DFT results

DFT-PBEsol run on tungsten disulfide, neutral antisite sulfur on the tungsten sublattice (S(W)) in a sheet, simulation box of 36 atoms finished: electron affinity = 4.84 eV
HSE06@PBE run on Sn2GeSSe5 [Cm], sheet, 3 layers (remark: doubtful) finished: electron affinity = 5.38 eV
DFT (LDA) run on O1-nickel dioxide [P-3m1], two-dimensional crystal, number of layers: 1 finished: electron affinity = 7.38 eV
DFT-PBE run on wurtzite aluminum antimonide, (11-20) slab, 8.8-Å-thick slab finished: electron affinity = 3.78 eV [lab value: AlSb (cubic, F-43m): electron affinity 3.6 eV]
HSE06@PBE run on LaOBiS2 [P4/nmm], two-dimensional crystal, number of layers: 1 finished: electron affinity = 4.13 eV
DFT (LDA) run on Rh2O3 [R-3c], (0001) surface, 6.9 Å film finished: electron affinity = 4.98 eV
DFT-PBE run on PtTeS, sheet finished: electron affinity = 4.33 eV
revPBE+D3 run on ordered GaSe0.625S0.375 [Cm], two-dimensional crystal, number of layers: 1 (remark: doubtful) finished: electron affinity = 3.39 eV
DFT (LDA) run on PbBrI [P3m1], two-dimensional crystal, number of layers: 1 (remark: doubtful) finished: electron affinity = 4.05 eV
DFT-PBEsol run on ordered In0.5Ga0.5S, two-dimensional crystal (remark: doubtful) finished: electron affinity = 4.15 eV
DFT-PBE run on In2GaAsSb2 [P3m1], (11-20) slab, 6.7-Å-thick slab finished: electron affinity = 4.37 eV
HSE06@PBE run on LiBiBr4 [C2/m], two-dimensional crystal, 2 layers thick finished: electron affinity = 4.22 eV
DFT-PBE run on BaSiN2 [Cmce], (001) slab, 3.8-Å-thick slab finished: electron affinity = 1.33 eV
DFT-PBEsol run on ilmenite magnesium metastannate, (0001) slab, 18.8-Å-thick slab finished: electron affinity = 3.35 eV
rev-vdW-DF2 run on KNaTe [Pnma], (001) slab, 18.5-Å-thick slab finished: electron affinity = 2.03 eV
revPBE+D3(BJ) run on MgCd2ZnS4 [P3m1], (11-20) slab, 8.0-Å-thick slab finished: electron affinity = 3.72 eV
DFT (r2SCAN) run on V2MoO8, two-dimensional crystal (remark: doubtful) finished: electron affinity = 7.15 eV
DFT-PBEsol run on lanthanum borate, (010)-oriented film, thickness ~8 Å, Se replacing the outermost O atoms finished: electron affinity = 3.50 eV
DFT-PBEsol run on In4GaP2As3 [R3m], (11-20) slab, 6.3-Å-thick slab finished: electron affinity = 4.65 eV
PBE0@PBE run on AlTaO4 [C2/m], (001) surface, 18.6 Å film finished: electron affinity = 2.08 eV
DFT (r2SCAN) run on B1 lithium fluoride, (110) slab, 4.3-Å-thick slab finished: electron affinity = 0.71 eV [lab value: LiF (Fm-3m): electron affinity 1 eV (nanostructure, 15 nm nanocrystalline film on Si(001), not epitaxial, (e)]
DFT (r2SCAN) run on lead bromide [Cmce], two-dimensional crystal, number of layers: 1 finished: electron affinity = 4.06 eV
HSE06@PBE run on diaspore (HAlO2) [Pnma], (010) surface, 4.3 Å film finished: electron affinity = 4.13 eV
DFT-PBEsol run on cubic gallium antimonide, (110) slab, 17.3-Å-thick slab finished: electron affinity = 4.07 eV [lab value: electron affinity 4.06 eV (single crystal, (110) face, photoelectric threshold minus gap)]